First-principles data

CaFeLa2Mg [P4/mmm]
functional: r²SCAN + SOC
magnetic anisotropy constant: -0.29 MJ/m³
magnetic anisotropy energy: -0.28 meV per magnetic atom

IrPd3Y4 [P4/mmm], Ir-193 Moessbauer spectrometry
functional: r2SCAN meta-GGA
quadrupole splitting (Ir): 0.23 mm/s

MnO6Sr2W [C2/m]
functional: r²SCAN + SOC
orbital moments (spins along [1 0.25 0.30], Mn): 0.008 μB
orbital moments (spins along [0.26 0.06 1], Mn): 0.008 μB

LuFeC2 [Amm2]
functional: r²SCAN + SOC
orbital moments (spins along a, Lu): -0.009 μB
orbital moments (spins along a, Fe): 0.043 μB
orbital moments (spins along c, Lu): -0.011 μB

AgCo6La12 [Im-3]
functional: r2SCAN meta-GGA
mean spins by Hirshfeld partitioning (Co): 0.80 μB

PbI2 on Sb2Te2Se
functional: r²SCAN+rVV10 with HSE06 band edges
electron barrier from the lower sheet into the upper: 0.103 eV

O12Sc6W [R-3], magnesium atom occupying a scandium lattice site, in the growth that favours it most
functional: r²SCAN with HSE06 band edges
formation energy with Fermi level in mid gap: 0.65 eV

Br6ErRbTl2 [R3]
functional: HSE06 hybrid DFT
remark: 4f levels left out
calculated band gap with spin-orbit coupling: 4.38 eV
calculated least direct gap with spin-orbit coupling: 4.48 eV

IrTa3V8 [R3m]
functional: r2SCAN meta-GGA
field gradient Vzz (Ir): -0.24 ×10²¹ V/m²
field gradient's asymmetry (Ir): 0.00
quadrupole coupling size (Ir): 4.69 MHz
highest NQR line (Ir): 2.35 MHz

Gd0.625Sc0.375AlO3 [Pnma], randomly substituted solid solution
functional: r2SCAN meta-GGA
net spin moment: 0.00 μB/atom

MnPt5Zn2 [I4/mmm]
functional: r²SCAN + SOC
orbital moments (spins along c, Mn): 0.029 μB
orbital moments (spins along a, Mn): 0.026 μB

N6Rb5Re2 [C2/c]
functional: r2SCAN meta-GGA
energy above hull: 37 meV/atom
cohesive energy: 4.07 eV/atom
density: 4.81 g/cm³
formation energy with spin-orbit coupling: -0.399 eV/atom